With HSE06, we obtain for Ca substituting for Mg in Mg₂In₉Sn [P4/mmm] (sublattice concentration 1/4) an energy of substitution of -1.0 eV.
Calculations on a nanosheet of NiTa₂F₁₂ [P1̄] (1L) with r2SCAN yield a net spin moment of 0.1 μB per atom.
Calculations on Sc₂Hf₂BiAs [Imma] with r2SCAN yield a cell volume per atom of 22 Å^3/atom.
Calculations on Pd₃AgCu₃AuIn₄ [P3m1] with SevenNet-0 (machine-learned potential) yield a max. Γ phonon freq. (computed cell) of 167.7 cm^-1.
With HSE06, we obtain for the (0001) surface of Ag3Ga2 [R-3] (10.7 Å film) a work function φ of 3.9 eV.
Calculations on Al substituting for Ge (4-fold site) in Y₂Co₄GaGe₃ [C222] (sublattice concentration 1/9) with GAM yield an electronic DOS in a window of about ±0.4 eV centered on the Fermi energy of 0.813 states/eV per atom.
Calculations on Ti substituting for vanadium in VW₃Cr₄ [P4/mmm] (sublattice concentration 1/4) with r2SCAN yield an electronic DOS in a window of about ±0.4 eV centered on the Fermi energy of 0.566 states/eV per atom.
With HSE06, we obtain for Sc substituting for Hf (site 4 of 4) in Hf₇TiC₈ [C2/m] (sublattice concentration 1/14) an electronic DOS in a window of about ±0.4 eV centered on the Fermi energy of 0.124 states/eV per atom.
Calculations on a neutral vacant Ta site (site 2 of 2) in Ta₃WTi₂C₆ [P1̄] (24 atoms/cell) with HSE03+SOC yield an electronic DOS in a window of about ±0.4 eV centered on the Fermi energy of 0.226 states/eV per atom.
With HISS, we obtain for a nanosheet of WTe₂ [P6̄m2] (3-layer slab) a calculated direct band gap of 1.435 eV and a m_h* (harmonic average over directions) of 0.344 m₀.
With vdW-DF-C09, we obtain for a (112̄0)-oriented surface of LiBaAlF₆ [P312] (10.3 Å thick film) (remark: doubtful: it includes the strain energy of another functional's geometry) a specific surface energy of 0.8 J/m^2.
With HSE06, we obtain for a (010)-oriented surface of HfZr₄CN₄ [Imm2] (9.1 Å thick film) an electronic DOS in a window of about ±0.2 eV centered on the Fermi energy of 0.253 states/eV per atom.